Calculated properties

FrLuS2, film, in (11-20) orientation,, slab thickness of about 8 Å, indexed in the ordered cell, Fr atoms nearest the surface replaced with Cs | HSE | electron affinity χ: 1.48 eV
tetragonal Ra2ZrO4 [I4/mmm], (001) facet, 13.8 Å slab | HISS | electron affinity χ: 0.62 eV
tetragonal YAgS2 [P-42_1m], (001) facet, 4.1 Å slab | GGA-PBEsol | electron affinity χ: 3.57 eV
monoclinic Rb2MgZn2Se4 [C2/m], (010) facet, 4.0 Å slab | GGA-PBEsol | electron affinity χ: 2.75 eV